Simulation summary

Au (Fm-3m) / RPBE (remark: not checked against measurements) / ballistic conductance per area (across the (001) plane) 0.838 ×10¹⁵ S/m² / ballistic conductance per area (across the (110) plane) 0.872 ×10¹⁵ S/m² / ballistic conductance per area (across the (111) plane) 0.817 ×10¹⁵ S/m² / ballistic conductance per area (mean over all planes) 0.850 ×10¹⁵ S/m²
bare W(110) surface, reaction [S]* + MoF6 → F* + [S]MoF5* at a full inhibitor layer of butanethiol (bound by BuSH → C4H9* + S* + ½ H2; 2.7 per nm²), 1.48 nm² periodic slab, gas held at 10 Pa / transition-state theory on optB88-vdW//r²SCAN+rVV10 (remark: not checked against measurements; from a constrained structure, not a true saddle; with estimated vibrations) / log10 of the rate constant of the reaction from the adsorbed state in s⁻¹ (400 °C) 2.9
a Si dangling bond (backed by three Si) near the interface of Al2O3 on Si(001), 0.9 Å into the Si from interface 1, the upper (001) face of Si against Al2O3, total charge 0, reaction: Si-H + H′2 → Si-H′ + HH′ / r²SCAN+rVV10 (remark: one path at one site in one model; the same calculation in HSE06 missed its lab check) / energy of the initial state relative to the neutral passivated site alone and H2 in the gas 0.20 eV / energy of the final state relative to the neutral passivated site alone and H2 in the gas 0.20 eV
CsCl-type IrAl(110) with one N adatom per surface cell, simulation cell covering 101 Å² of surface / r²SCAN / mean Al-N bond length between added atoms and the substrate 1.84 Å / mean Ir-N bond length between added atoms and the substrate 2.22 Å
NaTl-type ZnLi (Fd-3m), crystal structure from r2SCAN / LAK + Boltzmann transport with a constant relaxation time (remark: the same calculation in r2SCAN missed its lab check on Hall coefficients for a constant mean free path) / ordinary weak-field Hall coefficient at 295 K (negative if electron-like) 0.816 ×10⁻¹⁰ m³/C
clean (100) surface of TiN, reaction [C2H2N3]* + MoCl5 → Cl* + [C2H2N3]MoCl4* at a full inhibitor layer of 1,2,4-triazole (bound by triazole → C2H2N3* + ½ H2; 5.6 per nm²), in-plane cell area 1.78 nm² / r²SCAN+rVV10 (remark: not checked against measurements; from a constrained structure, not a true saddle) / transition-state energy (relative to the separated reactants) 3.33 eV / activation barrier (from the adsorbed state) 4.65 eV
nitrogen substituting for oxygen in amorphous indium gallium zinc oxide (In:Ga:Zn = 5:1:3), original O-site coordination: 1 Zn + 2 In at 1.99, 2.05 and 2.09 Å, respectively / r²SCAN (remark: a learned potential made the glass; not checked against measurements, and a related check on crystals missed; a single hole may be bound too weakly; one site in one model; in a larger cell the conduction band may take its electrons) / transition level below conduction band (0/-1) -0.32 eV / transition level above valence band (0/-1) 1.40 eV
gaseous Rh(OH), name: hydroxorhodium / ωB97M-V//ωB97X-D3(BJ) (remark: a ground state's spin is unsure) / change in the cation's energy on relaxing from the neutral's geometry -0.03 eV
monoclinic HfO2 (P21/c), N at the O position, charge 0, spin 1/2, on the O site with 3 Hf at a mean 2.08 Å, about C1 symmetry, nucleus: Hf with 6 O at 2.04 to 2.23 Å and 1 N at 2.10 Å, 2.1 Å from the atom with the most spin / r²SCAN on HSE06 geometries (remark: this charge is never the stable one) / net spin on the atom (in its Voronoi cell) -0.004 electrons
Pt2Si (I4/mmm), cleavage fracture on (101) planes, cut between atomic planes 1.64 Å apart, with Pt outermost on both sides / r²SCAN / rigid separation energy (at a rigid opening of 0.15 Å) 0.133 J/m² / rigid separation energy (at a rigid opening of 0.3 Å) 0.430 J/m² / rigid separation energy (at a rigid opening of 0.45 Å) 0.789 J/m² / rigid separation energy (at a rigid opening of 0.6 Å) 1.153 J/m² / rigid separation energy (at a rigid opening of 0.8 Å) 1.598 J/m² / rigid separation energy (at a rigid opening of 1.05 Å) 2.064 J/m²
surface reaction SiHI3_ads → SiI3_ads + H_ads on single-crystal Cu(111) / harmonic transition-state theory on RPBE//rev-vdW-DF2 (remark: it probably has a faster way to split; no saddle was found on the path; further bonds break past the saddle; the reactant is unbound in this method, so this means little) / log10 of the forward rate constant in s⁻¹ (200 °C) 13.0 / log10 of the forward rate constant in s⁻¹ (300 °C) 13.1 / log10 of the forward rate constant in s⁻¹ (400 °C) 13.1
Si (Fd-3m), (111) cleavage through a layer of interstitial F, fluorine sheet concentration 1.95/nm², equivalent to 1 in every 4 primitive planar cells, neutral supercell, split at an interlayer distance of 2.36 Å / PBEsol on rescaled r²SCAN geometries (remark: not checked against measurements; may depend on the slab's thickness; less certain, as the guest may lift the face's reconstruction) / change in the relaxed work of separation per F atom (its segregation energy from the crystal to the new surface, negative if it embrittles) -2.56 eV / relative change in the relaxed work of separation (from the pure crystal's) -28.3 % / relaxed work of separation (both faces together) 2.03 J/m²
Si–O bond cleavage in Si(OSiH3)3-OH (a cluster model of SiO2) by H3PO4 together with H3O⁺ in aqueous solution, microsolvated by 3 additional H2O, c(preassociated etchant) = 1 mol/L, associative path / r²SCAN-D4/SMD//B3LYP-D4 (remark: this method missed its lab check; the change with temperature is unreliable) / log10 of the Eyring rate per bond in s⁻¹ (80 °C, 1 mol/L of preassociated etchant) 2.6 / log10 of the Eyring rate per bond in s⁻¹ (160 °C, 1 mol/L of preassociated etchant) 2.5
a-InGaZnO4 at a low density of 5.53 g/cm³, Zn atom (bonded to 4 O and 1 H; to 4 O without the defect; 2.06 Å from the defect) at interstitial H (charge -1; as H on metal; nearest metals Zn at 1.7 Å, Zn at 1.9 Å, Zn at 2.1 Å, Ga at 2.7 Å and Zn at 2.7 Å) / r²SCAN (remark: not checked against measurements; a learned potential made the glass; usually not the lowest form at this charge; without the cell's charged background, about 0.2 eV higher per unit of positive charge; with the core hole its sign may differ) / initial-state Zn 1s binding-energy shift (relative to its element's mean in the defect-free film) 0.14 eV / initial-state Zn 1s binding-energy shift (relative to the same atom without the defect) -0.08 eV
SiN adsorbed at the Ru/Si-terminated (110) face of CsCl-type RuSi / RPBE//rev-vdW-DF2 (remark: the same calculation in rev-vdW-DF2 missed its lab check) / formation energy (against NH3(g), SiH4(g) and H2(g)) 0.82 eV
the Σ31 (651)[-111] symmetric tilt grain boundary in CsCl-type RhAl / GGA-PBEsol (remark: not checked against measurements) / work of separation 3.04 J/m²